Calculated properties

r2SCAN-D4//ωB97X-D3(BJ) run on the gas-phase dissociative ionization e⁻ + AgBr → Ag⁺ + Br + 2 e⁻ (remark: not checked against measurements; includes a large, rough spin-orbit shift) finished: thermodynamic threshold energy at 0 K = 10.63 eV
r2SCAN-D4//ωB97X-D3(BJ) run on gas-phase dissociative electron attachment e⁻ + As(NMe2)2 → As(NMe2)⁻ + NMe2 (remark: not checked against measurements) finished: thermodynamic threshold energy at 0 K = 1.36 eV
r2SCAN-D4//ωB97X-D3(BJ) run on gas-phase DI channel e⁻ + TiOF → 2e⁻ + TiO⁺ + F (remark: not checked against measurements; an electronic state is unsure) finished: thermodynamic threshold energy at 0 K = 12.86 eV
r2SCAN-D4//ωB97X-D3(BJ) run on gas-phase DI channel e⁻ + RuO3F → 2e⁻ + RuO2F⁺ + O (remark: not checked against measurements; the double hybrid and the other functionals disagree; a ground state's spin is unsure) finished: thermodynamic threshold energy at 0 K = 14.44 eV
B2GP-PLYP-D3(BJ)//ωB97X-D3(BJ) run on the gas-phase dissociative ionization e⁻ + Nb(O)H3 → NbH3 + O⁺ + 2 e⁻ (remark: not checked against measurements; a structure keeps a stray imaginary mode) finished: thermodynamic threshold energy at 0 K = 21.85 eV
CCSD(T)//ωB97X-D3(BJ) run on gas-phase DI process e⁻ + RuCl2(CO) → 2e⁻ + RuCl2⁺ + CO (remark: not checked against measurements) finished: thermodynamic threshold energy at 0 K = 10.98 eV
PBE0-D3(BJ)//ωB97X-D3(BJ) run on the gas-phase ion-pair formation e⁻ + HfCl4(AsH3) → HfCl4⁻ + AsH3⁺ + e⁻ (remark: not checked against measurements) finished: thermodynamic threshold energy at 0 K = 8.90 eV
r2SCAN-D4//ωB97X-D3(BJ) run on gas-phase dissociative ionization e⁻ + NiCp(OH) → NiCp + OH⁺ + 2 e⁻ (remark: not checked against measurements) finished: thermodynamic threshold energy at 0 K = 17.33 eV
PBE0-D3(BJ)//ωB97X-D3(BJ) run on the gas-phase ion-pair formation e⁻ + PH2(CF3) → PH(CF3)⁺ (rearranged) + H⁻ + e⁻ (remark: not checked against measurements) finished: thermodynamic threshold energy at 0 K = 11.18 eV
PBE0-D3(BJ)//ωB97X-D3(BJ) run on gas-phase DI channel e⁻ + WOF → 2e⁻ + WF⁺ + O (remark: not checked against measurements) finished: thermodynamic threshold energy at 0 K = 15.62 eV
CCSD(T)//ωB97X-D3(BJ) run on gas-phase ion-pair formation e⁻ + nHexNH2 → CH3CH2CH2CH2CH2⁻ + CH2NH2⁺ + e⁻, parent molecule: hexylamine (remark: not checked against measurements) finished: thermodynamic threshold energy at 0 K = 9.70 eV
CCSD(T)//ωB97X-D3(BJ) run on gas-phase dissociative ionization e⁻ + Zn(OiPr) → Zn + OiPr⁺ (rearranged) + 2 e⁻ (remark: not checked against measurements) finished: thermodynamic threshold energy at 0 K = 7.10 eV
B2GP-PLYP-D3(BJ)//ωB97X-D3(BJ) run on gas-phase ion-pair formation e⁻ + MoCl2(NMe2) → MoCl(NMe2)⁺ + Cl⁻ + e⁻ (remark: not checked against measurements) finished: thermodynamic threshold energy at 0 K = 7.73 eV
CCSD(T)//ωB97X-D3(BJ) run on gas-phase dissociative ionization e⁻ + SiH3(tBu) → SiH3 + tBu⁺ + 2 e⁻ (remark: not checked against measurements) finished: thermodynamic threshold energy at 0 K = 10.18 eV
PBE0-D3(BJ)//ωB97X-D3(BJ) run on gas-phase dissociative electron attachment e⁻ + SnCl3(OSiMe3) → SnCl3⁻ + OSiMe3 (remark: not checked against measurements) finished: thermodynamic threshold energy at 0 K = -0.29 eV
ωB97M-V//ωB97X-D3(BJ) run on the gas-phase dissociative electron attachment e⁻ + EtCHO → CH3CH2CO⁻ + H, parent molecule: propanal (remark: not checked against measurements) finished: thermodynamic threshold energy at 0 K = 3.37 eV
CCSD(T)//ωB97X-D3(BJ) run on the gas-phase dissociative ionization e⁻ + AsH2Me → AsH2⁺ + CH3 + 2 e⁻ (remark: not checked against measurements) finished: thermodynamic threshold energy at 0 K = 11.96 eV
B2GP-PLYP-D3(BJ)//ωB97X-D3(BJ) run on gas-phase dissociative ionization e⁻ + WOCl4(OMe2) → WCl4(OMe2)⁺ + O + 2 e⁻ (remark: not checked against measurements) finished: thermodynamic threshold energy at 0 K = 13.59 eV
r2SCAN-D4//ωB97X-D3(BJ) run on gas-phase dissociative electron attachment e⁻ + AsMe2(NHMe) → AsMe2 + NHMe⁻ (remark: not checked against measurements) finished: thermodynamic threshold energy at 0 K = 2.17 eV
r2SCAN-D4//ωB97X-D3(BJ) run on the gas-phase ion-pair formation e⁻ + H3PO3 → HOPHO⁺ + OH⁻ + e⁻, parent molecule: phosphonic acid (remark: not checked against measurements) finished: thermodynamic threshold energy at 0 K = 11.60 eV
B2GP-PLYP-D3(BJ)//ωB97X-D3(BJ) run on breakup of a free Sb(SH) molecule into atomic antimony and SH⁻ on electron capture (remark: not checked against measurements) finished: thermodynamic threshold energy at 0 K = 0.16 eV
CCSD(T)//ωB97X-D3(BJ) run on gas-phase electron-impact dissociative ionization WF6 + e⁻ → F⁺ + WF5 + 2e⁻ (remark: not checked against measurements; some of this molecule's thresholds have a large triples correction) finished: thermodynamic threshold energy at 0 K = 22.34 eV
r2SCAN-D4//ωB97X-D3(BJ) run on gas-phase DI channel e⁻ + SiH2Br2 → 2e⁻ + SiHBr2⁺ + H (remark: not checked against measurements) finished: thermodynamic threshold energy at 0 K = 11.33 eV
ωB97M-V//ωB97X-D3(BJ) run on reaction TiCl3(OH)(g) + e⁻ → TiCl3(g) + OH⁺(g) + 2e⁻ (remark: not checked against measurements) finished: thermodynamic threshold energy at 0 K = 17.16 eV
r2SCAN-D4//ωB97X-D3(BJ) run on the gas-phase dissociative electron attachment e⁻ + i-C3F7I → CF3CFICF2⁻ (as loosely held pieces) + F, parent molecule: heptafluoro-2-iodopropane (remark: not checked against measurements) finished: thermodynamic threshold energy at 0 K = 1.63 eV
ωB97M-V//ωB97X-D3(BJ) run on the gas-phase dissociative ionization e⁻ + MoCp(NH2)2 → MoCp(NH2)⁺ + NH2 + 2 e⁻ (remark: not checked against measurements; a ground state's spin is unsure) finished: thermodynamic threshold energy at 0 K = 9.19 eV
ωB97M-V//ωB97X-D3(BJ) run on the gas-phase ion-pair formation e⁻ + SnCl2(NEtMe) → SnCl2⁻ + NEtMe⁺ (rearranged) + e⁻ (remark: not checked against measurements) finished: thermodynamic threshold energy at 0 K = 4.63 eV
B2GP-PLYP-D3(BJ)//ωB97X-D3(BJ) run on gas-phase ion-pair dissociation e⁻ + TaF3(NH2) → TaF2(NH2)⁺ + F⁻ + e⁻ (remark: not checked against measurements) finished: thermodynamic threshold energy at 0 K = 9.50 eV
ωB97M-V//ωB97X-D3(BJ) run on the gas-phase ion-pair formation e⁻ + IrCp(C2Me2)(CO) → Ir(C2Me2)(CO)⁺ + Cp⁻ + e⁻, C2Me2: 2-butyne (remark: not checked against measurements) finished: thermodynamic threshold energy at 0 K = 9.06 eV
B2GP-PLYP-D3(BJ)//ωB97X-D3(BJ) run on the gas-phase dissociative electron attachment e⁻ + IrOI → IrO⁻ + I (remark: not checked against measurements; a ground state's spin is unsure) finished: thermodynamic threshold energy at 0 K = 0.87 eV
r2SCAN-D4//ωB97X-D3(BJ) run on Cl atom elimination from WSCl2 upon gas-phase electron capture to leave the WSCl⁻ anion (remark: not checked against measurements; a ground state's spin is unsure) finished: thermodynamic threshold energy at 0 K = 2.95 eV
ωB97M-V//ωB97X-D3(BJ) run on gas-phase ion-pair formation e⁻ + Ru(acac)2(CO) → Ru(acac)2⁻ + CO⁺ + e⁻, acac: acetylacetonato (remark: not checked against measurements) finished: thermodynamic threshold energy at 0 K = 14.78 eV